Si2CSn (Fmm2) by WC (remark: without LO-TO splitting) => highest phonon wavenumber at q = 0 (without LO–TO splitting) 684 cm^-1
ordered Ga$_{0.25}$Al$_{0.75}$P$_{0.75}$Sb$_{0.25}$ (Amm2, No. 38) by PET-OMat-S (machine-learned potential) => formation energy -0.42 eV atom⁻¹